Computed values

Sc2Y2CAs2 (space group I4/mmm, no. 139), on the lattice of Y2Sc2CSb2 by DFT (r2SCAN) => mean distance to the nearest neighbour 2.573 Å, mean distance from the As site to its 9 nearest neighbours 3.147 Å
TiHfGe2O8 (space group I-4, no. 82), on the lattice of HfZrGe2O8 by DFT (r2SCAN) => mean distance to the nearest neighbour 1.842 Å, mean distance from the Ti site to its 8 nearest neighbours 2.162 Å
RbCdP (rubidium cadmium phosphide) (space group P-6m2, no. 187), on the lattice of CsCdP by hybrid DFT (HSE06) => mean distance to the nearest neighbour 2.998 Å, mean distance from the Rb site to its 12 nearest neighbours 3.870 Å
ZrBaSb2O8 (space group P-3m1, no. 164), on the lattice of BaZrP2O8 by hybrid DFT (HSE06) => mean distance to the nearest neighbour 1.910 Å, mean distance from the Sb site to its 4 nearest neighbours 1.817 Å
ZrHf2Ru (space group P4mm), on the lattice of ZrTa2Ru by DFT (r2SCAN) => mean distance to the nearest neighbour 2.796 Å, mean distance from the Hf site to its 14 nearest neighbours 3.070 Å
lutetium sulfide (Lu2S3) (space group Pnma, no. 62), on the lattice of Sb2S3 by rVV10 => mean distance to the nearest neighbour 2.727 Å, mean distance from the Lu site to its first shell of neighbours 2.773 Å
HgAl2PbCl4 (mercury aluminum lead chloride) (space group C2/m, no. 12), on the lattice of HgIn2PbCl4 by DFT (r2SCAN) => mean distance to the nearest neighbour 2.531 Å, mean distance from the Al site to its 8 nearest neighbours 3.146 Å
Mn2CoAl (space group F-43m), +3% biaxial strain in the (110) plane, other dimensions held by DFT (r2SCAN) (remark: doubtful: the run may have ended in a false, metastable or unconverged electronic or spin state) => mean distance to the nearest neighbour 2.576 Å, shortest distance from Mn to its first shell of neighbours 2.569 Å, longest distance from Mn to its first shell of neighbours 2.649 Å
MnHfO3 (manganese hafnium oxide) (space group R-3, no. 148), on the lattice of MnPtO3 by DFT (r2SCAN) => mean distance to the nearest neighbour 2.014 Å, mean distance from the Hf site to its 6 nearest neighbours 2.070 Å
AgRhS2 (silver rhodium sulfide) (space group R-3m, no. 166), on the lattice of AuRhS2 by hybrid DFT (HSE06) => mean distance to the nearest neighbour 2.330 Å, mean distance from the Ag site to its 2 nearest neighbours 2.325 Å
Pt2NiRu5 intermetallic (space group I4/mmm, no. 139), on the lattice of Co2NiRu5 by DFT (r2SCAN) => mean distance to the nearest neighbour 2.557 Å, mean distance from the Pt site to its 12 nearest neighbours 2.651 Å
orthorhombic magnesium silicon nitride (space group Pna21, no. 33), +2.4% uniaxial strain along [100], other dimensions held by DFT (r2SCAN) => mean distance to the nearest neighbour 1.833 Å, shortest distance from N to its first shell of neighbours 1.738 Å, longest distance from N to its first shell of neighbours 1.778 Å
SrInSn (space group P63mc), on the lattice of SrHgSn by DFT (r2SCAN) => mean distance to the nearest neighbour 3.052 Å, mean distance from the In site to its 10 nearest neighbours 3.355 Å
RbB3S5 (space group P1), on the lattice of KB3S5 by DFT (r2SCAN) => mean distance to the nearest neighbour 1.976 Å, mean distance from the Rb site to its 16 nearest neighbours 3.636 Å
chromium dioxide (CrO2) (space group Fm-3m, no. 225), on the lattice of WO2 by DFT (r2SCAN) => mean distance to the nearest neighbour 2.123 Å, mean distance from the Cr site to its 8 nearest neighbours 2.123 Å
YCuIn (space group P63/mmc), on the lattice of ScCuIn by DFT (PBEsol) => mean distance to the nearest neighbour 2.733 Å, mean distance from the Y site to its 14 nearest neighbours 3.040 Å